crystal; symmetry; theory; bulk modulus [GPa]
MgNd2CoCd; P4/mmm; PET-OMat-S (machine-learned potential); 44